Computed values

## GaN, layered hexagonal, buckling suppressed by constraint, cation-site dopants Ca (12.5%) and Si (12.5%), stress-free, one quasi-random Ga36Ca6Si6N48 cell
PBEsol results
remark: not checked against measurements
energy relative to the wurtzite phase: 379.8 meV per formula unit

## hydroxylated monoclinic ZrO$_2$(-111) facet bearing 4.5 bridging OH groups per square nanometer, reaction O-H* + MoOF4 → O-MoOF3* + HF, 1.33 nm² cell, gas at 10 Pa
transition-state theory on rev-vdW-DF2//r²SCAN+rVV10 results
remark: this method missed its lab check on sticking probabilities; a lower path may exist; includes a rearrangement of the surface
Arrhenius E$_a$ of the reaction from the adsorbed state at 250 °C: 0.67 eV
lg(k/s⁻¹) for the reaction starting from the adsorbed state, 250 °C: 6.4

## gas-phase dissociative electron attachment e⁻ + GaCl2(OSiMe3) → GaCl(OSiMe3)⁻ + Cl
r²SCAN-D4//ωB97X-D3(BJ) results
remark: not checked against measurements
E$_{th}$ (thermochemical, 0 K): 1.41 eV

## Fe–Mo pair (neutral atoms, isolated), lowest electronic state found, relative to the separate atoms
scalar-relativistic CCSD(T) results
remark: not checked against measurements
two-body interaction energy at 0.3 Å separation: 7201.4 eV
two-body interaction energy at 0.35 Å separation: 4806.4 eV
two-body interaction energy at 0.4 Å separation: 3350.8 eV
two-body interaction energy at 0.45 Å separation: 2395.6 eV
two-body interaction energy at 0.5 Å separation: 1750.5 eV
two-body interaction energy at 0.6 Å separation: 981.4 eV

## Si-O bond breaking by OH⁻(aq) in SiO$_2$ modeled as a Si(OH)$_3$-OSi(OH)$_3$ cluster, 1 further explicit water, etchant at 1 mol/L, associative path
DLPNO-CCSD(T)/CBS//B3LYP-D4 plus ωB97M-V/SMD solvation results
remark: this method missed its lab check; the change with temperature is unreliable; with so few waters the separated reactants lie too high, so the etchant seems too reactive
log10 of the Eyring rate constant per bond (s⁻¹) at 80 °C and 1 M etchant: 4.6

## the aqueous cleavage of the Si-Si bond of Si(OH)F2-SiH3 (a cluster model of silicon) by water, 3 further explicit waters, in pure water, an alternative to the lowest path found, associative path
LC-ωPBE-D3(BJ)/SMD//B3LYP-D4 results
remark: this method missed its lab check
activation free energy at 25 °C (largest rise from the reactants or any earlier minimum): 108.4 kJ/mol

## hydroxylated monoclinic HfO$_2$ (-111) facet with 2.3 terminal OH and 2.3 μ-OH groups per nm², Hf atom (in C8H13HfO; bonded to O and 6 C, and to 2 O of the surface) of the adsorbed product of the step O-H* + Hf(MeCp)2Me(OMe) → O-Hf(MeCp)Me(OMe)* + MeCpH, coverage 0.76 per nm²
r²SCAN ΔSCF on r²SCAN+rVV10 geometries results
remark: its lab check passed, but had no case like this; the product may have lower forms; less sure for a transition metal in a compound
Hf 4f7/2 chemical shift referenced to the substrate's own Hf 4f7/2 line: -0.31 eV
initial-state contribution to the substrate-referenced hafnium 4f7/2 binding-energy shift: -0.25 eV
final-state contribution to the Hf 4f7/2 core-level shift relative to the substrate peak: -0.06 eV

## cobalt at the Σ9 (114)[1-10] symmetric tilt grain boundary in fcc copper, substituting for Cu 3.0 Å from the boundary plane, one solute atom per 1.08 nm²
r2SCAN results
remark: this method missed its lab check
E$_{seg}$ relative to a substitutional site in bulk Cu (negative if bound): 0.05 eV